First-principles data

| Crystal | Space group | Functional | Room-temperature resistivity [uOhm cm] |
|---|---|---|---|
| CuGe2Hf | P4/nmm, #129 | GGA-PBEsol | 21 |